DFT results

LaNiIn in P-62m was studied in r2SCAN, where its modulus of rigidity (G) equals 26 GPa and its E equals 69 GPa.

Au2Si2Y in I4/mmm, no. 139 was studied in PBEsol, where its formation energy from the elements equals -0.65 eV/atom.

Within PBEsol, W2Si in Fddd is found to have a crystallographic density Dx of 15.32 g cm⁻³, a signed distance to the hull of all other phases (positive above) of 23 meV atom⁻¹ and a DOS at EF of 0.42 per eV per atom.

Within r2SCAN, InRh3Sc2 in R-3m, no. 166 is found to have a crystallographic density Dx of 8.09 g cm⁻³, a signed distance to the hull of all other phases (positive above) of 324 meV atom⁻¹, a cohesive energy of 5.10 eV/atom and a DOS at EF of 0.70 per eV per atom.

the CuIn2LiSe4(102) surface in I-4, no. 82 was studied in r2SCAN, where its surface energy per unit area equals 0.48 J/m2.

Within r²SCAN+rVV10, kesterite CZTSe in I-4, no. 82 is found to have a magnetic moment of 0.00 μB/atom.

Within r2SCAN, Ag6AlMg in P4/mmm, no. 123 is found to have a magnetic moment of 0.00 μB/atom.

Within the study of a defect (r²SCAN+rVV10, against HSE06's band edges), interstitial Al in Sn(SCN)F in Pnma is found to have a mid-gap defect formation energy in the most favourable chemical-potential limit of 5.74 eV and an interstitial E_f at EF = Eg/2 (elemental chemical potential) of 0.30 eV.